First-principles data

[PBEsol] KLaTi2O6 [Amm2], started as Cm: lowest optical phonon frequency at Γ (imaginary shown as negative) = 34.63 cm-1, direction-averaged optical dielectric constant = 6.461, static refractive index n(0) averaged over directions = 2.542